Computed values

We ran LDA on an Os_Fe center in CuAl2-type iron digermanide (1-in-8 replacement) (remark: doubtful: it includes the strain energy of another functional's geometry) and found that its energy of substitution is 0.79 eV.